DFT results

Task: estimate the r2SCAN on HSE06 geometries result for La on Zr's site in monoclinic ZrO2 (P21/c) (charge +2, spin 3/2, about C1 symmetry, nucleus: O with 3 Zr at 2.09 to 2.27 Å and 1 O at 2.31 Å, 5.33 Å from the atom with the most spin) (remark: a lower, rearranged state exists).
Answer: ¹⁷O CQ -6.56 MHz and spin-up minus spin-down electron count in the atom's Voronoi cell 0.408 electrons

Q: What does LDA give for B-doped wurtzite GaN with B on 4.17% of cation sites ((0001) film, +1% biaxial strain, one Ga46B2N48 SQS, lowest-barrier unconstrained switching path found, 48 f.u.) (remark: not checked against measurements)?
A: The barrier height for polarization switching is 111.3 meV per formula unit.

Task: estimate the HSE06 ΔSCF on r2SCAN+rVV10 geometries result for a surface N atom (bonded to H and 2 Si; 2.2 Å below the surface's top heavy atom; one of 6 alike) of (10-10) surface of β-Si3N4 with NH2 and NH coverages of 4.5 and 4.5 nm⁻² (remark: its lab check passed, but had no case like this).
Answer: N 1s photoelectron peak position on a vacuum-referenced binding-energy scale calibrated with one experimental line 401.51 eV and XPS chemical shift of N 1s from the substrate component 0.11 eV

Q: What does r2SCAN-D4//PBE0-D3(BJ) give for the gas-phase reaction Ti(C5Me5)(OMe)3 + HF → TiF(OMe)3 + C5Me5H (remark: not checked against measurements; the barrier from the reactants' complex may be much higher)?
A: The ΔH^‡ at 298 K for one step, referenced to isolated reactants is 47.3 kJ mol⁻¹.

Q: What does LC-ωPBE-D3(BJ)/SMD//B3LYP-D4 give for the aqueous oxidation of the Si-H bond of Si(SiH3)3-H (a cluster model of silicon) by H2O2 with H3O⁺ (3 further explicit waters, etchant at 1 mol/L, its parts already together, one-step oxidation) (remark: this method missed its lab check; the change with temperature is unreliable)?
A: The per-bond log10 TST rate (rate in s⁻¹) for 1 M preassociated etchant at T = 80 °C is -12.3.

Q: What does harmonic transition-state theory on RPBE//rev-vdW-DF2 give for the reaction CH3CHCH* → CH3CCH* + H* on N-terminated ε-TaN(10-11)?
A: The log10 k_fwd (s⁻¹) at 200 °C is 11.3, the log10 k_fwd (s⁻¹) at 300 °C is 11.7, the log10 k_fwd (s⁻¹) at 400 °C is 12.1 and the log10 of the site-normalized backward rate constant in s⁻¹ at unit coverages, 300 °C is 3.6.

Q: What does harmonic transition-state theory on optB88-vdW//rev-vdW-DF2 give for the reaction Ir(EtCp)(cod)* → Ir(cyclo[CCH2CH2CHCHCH2CH2CH])(EtCp)* + H* on Ir(111) (cod: 1,5-cyclooctadiene) (remark: the same calculation in rev-vdW-DF2 missed its lab check on barriers)?
A: The log10 k_fwd (s⁻¹) at 200 °C is 8.9, the log10 k_fwd (s⁻¹) at 300 °C is 9.6, the log10 k_fwd (s⁻¹) at 400 °C is 10.1, the log10 of the site-normalized backward rate constant in s⁻¹ at unit coverages, 300 °C is -11.2 and the log10 of the reactive sticking coefficient at 300 °C is 0.0.

Task: estimate the HSE06 (partly with r2SCAN force constants) + T-matrix and Boltzmann transport result for an Au(Si) center in 4H-SiC (4H phase, Si h-site, charge q = 0, 3 unpaired spins, defect density 1e20 cm⁻³, isotropic average) (remark: the same calculation in r2SCAN missed its lab check; leaves out scattering by the defect's spin or reorientation; from a small supercell, whose images affect the defect strongly).
Answer: lattice thermal conductivity (T = 300 K, boundary mean free path Λb = 20 nm) 26.1 W/(m K), lattice thermal conductivity (T = 300 K, boundary mean free path Λb = 100 nm) 57.2 W/(m K) and lattice thermal conductivity (T = 300 K, boundary mean free path Λb = 1000 nm) 91.1 W/(m K)

Task: estimate the rev-vdW-DF2//r2SCAN+rVV10 result for the removal of one surface atom as Cu(g) on copper (100) surface, bare before adsorption, with 11.8 × 10¹⁴ H atoms/cm² adsorbed (A = 1.01 nm² per surface cell) (remark: not checked against measurements; an upper bound).
Answer: lowest removal energy found among the sites, with any ligands supplied by the surface 3.82 eV

Q: What does r²SCAN give for Si on Al's site in wurtzite AlN (P63mc) (in its lowest form at each charge) (remark: one charge would lose its carrier to a band; not checked against measurements)?
A: The E(+1/−1) - E_VBM is 4.95 eV, the dε(+1/-1)/dP, referenced to the VBM is 20 meV/GPa and the linear pressure coefficient of E_CBM − ε(+1/-1) is 22 meV/GPa.

Q: What does rev-vdW-DF2 give for cyclo[C(C(C)(CH3))CCHC(CH3)(O)CHCH]* → cyclo[C(C(C)(CH2))CCHC(CH3)(O)CHCH]* + H* on Ru(10-11)?
A: The d(C–H) at the transition state for the bond being cleaved is 1.51 Å, the absolute value of the transition-state imaginary frequency, frozen slab is 980 1/cm, the q_Bader(ads) at the TS is -1.83 e and the zero-point energy contribution to the forward activation barrier is -0.20 eV.

Task: estimate the r2SCAN with HSE06 band edges result for a W(Ta) center in ferroelectric LiTaO3 (remark: a further charge may be stable).
Answer: highest thermodynamically stable charge state 1 e and minimum stable charge q_min -2 e

Q: What does HSE give for an Er(Ga) center in ordered Ga0.125Al0.875N (Cm, #8) (atomically ordered alloy) (remark: this charge state isn't settled)?
A: The Er–N nearest-neighbour bond length for charge 0 is 2.14 Å and the Er dopant offset from the lattice site at q = 0 is 0.06 Å.

Task: estimate the PBEsol + Boltzmann transport result for A15 Mo3Sn (Pm-3n, #223) (remark: the same calculation in r2SCAN missed its lab check).
Answer: carrier mean free path of the electrons at 295 K, as the ρλ product over the electron-phonon resistivity 5.70 nm and current-weighted electron mean free path at 295 K 5.88 nm

Task: estimate the GGA-PBEsol result for Pt_Al-V_Al pair in PtAl2 (Fm-3m, #225) (remark: not checked against measurements; its lowest form is 2 × Al vacancy plus Pt interstitial).
Answer: E_bind (positive means attraction) for 2 × Al vacancy and Pt interstitial 0.61 eV

Q: What does optB88-vdW//rev-vdW-DF2 give for SiHCl2/CoSi2(111) (Si termination, CH2CHCH2 precoverage 6.3 nm⁻²) (lateral cell area: 1.12 nm²) (remark: the same calculation in rev-vdW-DF2 missed its lab check on clean surfaces; the surface itself rearranges; an adsorbed state may be short-lived; the search may have missed a lower arrangement of the layer)?
A: The ΔEf (vs. HCl(g), SiH4(g), H2(g)) is -0.64 eV.

Task: estimate the r2SCAN+rVV10 result for a short-circuited RhAl(110)/HfO2(001)/RhAl(110) capacitor with a ferroelectric Pca2_1 film (single-domain slab with 8 cation planes, RhAl in the CsCl structure strained to fit it, atomically abrupt interfaces, polarization measured from the cubic fluorite structure) (remark: this method missed its lab check; includes any change in the interface's bonding).
Answer: electron barrier change ΔΦn upon polarization switching (away from the electrode minus toward it) -0.38 eV, switching-induced shift of the electron injection barrier, extrapolated to a thick film (P away from minus toward the electrode) -0.34 eV and effective screening length λ_eff -0.028 Å

Q: What does r²SCAN give for Zn at the Σ3 (112)[1-10] symmetric tilt grain boundary (coherent twin) in bcc Mo (substituting for Mo, 2.74 solute atoms per nm²)?
A: The shortest Zn–Mo interatomic distance is 2.68 Å, the Bader partial charge on the Zn solute is -0.18 e and the dilation normal to the GB plane relative to the clean GB is -0.04 Å.

Task: estimate the ωB97M-V//ωB97X-D3(BJ) result for the gas-phase dissociative electron attachment e⁻ + Al(O)Me → AlMe + O⁻ (remark: not checked against measurements).
Answer: thermochemical threshold at 0 K 3.66 eV

Q: What does r2SCAN+rVV10 give for a nonpolar o-phase (Pbcn) Hf0.5Zr0.5O2 (111) film with 5 layers of metal ions and vacuum on both sides (bare slab with cations ordered in alternating Hf and Zr planes, Miller indices for a 4.9 × 5.7 × 5.2 Å cell) (remark: not checked against measurements; it may have no barrier to the lower form; only metastable; the k-mesh can miss a band edge)?
A: The surface ionization potential on the side where the vacuum level lies higher is 7.03 eV, the lower of the two faces' vacuum levels minus the valence band edge energy is 6.88 eV, the electron affinity (EA) at the higher-vacuum-level face is 2.78 eV, the E_vac − E_CBM on the side where the vacuum level is lower is 2.62 eV and the calculated band-gap energy (counting any surface states) is 4.25 eV.

Task: estimate the r2SCAN+rVV10 result for one NO molecule in silicon oxycarbide (amorphous, 9 at% C, 0 at% H, model formula Si42C10O64) (most favorable site in one cell, center to nearest glass atom 3.12 Å before insertion, shortest contact after insertion 2.96 Å for N–O, no thermal motion) (remark: the glass is a bond-switching model; the search can miss sites where the gas takes an electron or reacts).
Answer: overall charge on the molecule by Bader partitioning 0.00 e, molecular spin moment ratio μ_mol/μ_free 0.97, guest molecule bond length 1.164 Å, maximum displacement magnitude among the glass matrix atoms 0.02 Å and distortion energy of the glass matrix 0.01 eV

Q: What does r2SCAN-D4//PBE0-D3(BJ) give for the gas-phase reaction Ti(NEt2)4 + SiH4 → TiH(NEt2)3 + SiH3(NEt2) (remark: not checked against measurements)?
A: The 298 K reaction enthalpy is 53.1 kJ mol⁻¹.

Task: estimate the r2SCAN on HSE06 geometries result for the Sn(Si)–F(O) center in alpha-quartz SiO2 (P3_221, #154) (charge 0, spin 1/2, about C1 symmetry, nucleus: O with 2 Si at 1.62 to 1.63 Å, 2.75 Å from the atom with the most spin).
Answer: ¹⁷O CQ -5.08 MHz and spin-up minus spin-down electron count in the atom's Voronoi cell 0.088 electrons

Task: estimate the r2SCAN+rVV10 result for Ca/V co-doped rocksalt AlN with 33.3% Ca and 16.7% V on the cation sites (zero stress, one Al24Ca16V8N48 special quasirandom structure (SQS)).
Answer: average Bader charge per Al atom 2.48 e, average Bader charge per V atom 1.96 e, average Bader charge per Ca atom 1.43 e and average Bader charge per N atom -2.04 e

Q: What does ωB97X-D3(BJ) give for the pre-reaction complex in the gas-phase reaction of WCl5 with SiH3NHSiH3 to give W(N(SiH3)2)Cl4 and HCl (doublet; second reactant: a molecular model of an imide bridge; surface modeled: silicon nitride)?
A: The distance between the W and Cl atoms whose bond is broken in the reaction is 2.29 Å, the W-Cl MBO (bond broken on reaction) is 1.11, the distance between the H and N atoms whose bond is broken in the reaction is 1.02 Å, the H-N MBO (bond broken on reaction) is 0.88, the W–N distance (bond formed in the reaction) is 2.27 Å and the tungsten-nitrogen bond order from Mayer analysis for the bond that the reaction forms is 0.43.

Task: estimate the vdW-DF2 result for atomic F adsorbed on TiN(111), with a full layer of O in the places of the next N (adsorbate density 1.08 nm^-2) (remark: an idealized termination; a bond of the surface opens).
Answer: closest bonding distance of adsorbate F to surface Ti 1.79 Å

Task: estimate the r2SCAN-D4//ωB97X-D3(BJ) result for the electron-induced ion-pair dissociation of gaseous Ru(C6H6)(C4H6) into C6H6⁺ and Ru(C4H6)⁻ (ligand: butadiene) (remark: not checked against measurements).
Answer: thermochemical threshold at 0 K 11.64 eV

Task: estimate the r²SCAN result for N on O's site next to Zr on In's site in bixbyite In2O3 (Ia-3) (charge 0, on the In site with 6 O at 2.13 to 2.23 Å) (remark: such values missed their lab check, which had only other elements).
Answer: In 3d core-electron binding energy shift ΔCEBE referenced to defect-free bulk (initial-state model, mean of 2 atoms at a distance of 2.6 Å from the defect centre) -0.12 eV, In 3d binding energy shift relative to defect-free bulk in the initial-state approximation (single atom 2.9 Å from the defect centre) -0.18 eV, In 3d binding energy shift relative to defect-free bulk in the initial-state approximation (single atom 3.5 Å from the defect centre) 0.05 eV and In 3d binding energy shift relative to defect-free bulk in the initial-state approximation (single atom 3.9 Å from the defect centre) 0.06 eV

Q: What does PBEsol on r2SCAN+rVV10 geometries give for a polar Pca2_1 Hf0.5Zr0.5O2(001) slab between the (110) faces of two molybdenum electrodes shorted together (8 cation layers, chemically ordered alloy, -2% biaxial epitaxial strain, body-centered cubic Mo strained into lattice match with the film, sharp-interface monodomain model, P relative to Fm-3m fluorite) (remark: the same calculation in r2SCAN+rVV10 missed its lab check; includes any change in the interface's bonding)?
A: The electron barrier change ΔΦn upon polarization switching (away from the electrode minus toward it) is -0.07 eV.

Task: estimate the r2SCAN+rVV10 result for the band of the bend of SiH bonded to three Si (2 modes per cell) at the reacting site after the step SiH3Cl(g) → SiH2Cl* + H* (at the two atoms of one dimer (bare Si and bare Si)) on adsorbate-free Si(001)-(2x1) (A_cell = 2.4 nm²) (remark: not checked against measurements; this method's intensities are noisy on Si and Ge, and weak ones by twofold or more; the product may have lower forms).
Answer: IR intensity per cell with the field normal to the surface 0.0 km/mol

Q: What does HSE06 on r2SCAN+rVV10 geometries give for Ga-doped wurtzite Al0.67Sc0.33N with Ga on 25% of cation sites (zero stress, one Al20Sc16Ga12N48 special quasirandom structure (SQS)) (remark: this method missed its lab check)?
A: The calculated band-gap energy (counting any defect levels) is 4.49 eV.

Q: What does r2SCAN+rVV10 give for the reaction O-H* + O-Zr(NMe2)3* → (O)2Zr(NMe2)2* + HNMe2 (later ligand exchange; following O-H* + Zr(NMe2)4 → O-Zr(NMe2)3* + HNMe2; the grafted Zr is bonded to one O and one OH of the surface) on a-InGaZnO4 surface, OH coverage 6.9 nm⁻² (lateral cell area of 1.16 nm²) (remark: may be largely strain; one patch of a glass that a learned potential made; other bonds change too)?
A: The zero-point energy correction to the reaction energy to the separated products is -0.02 eV.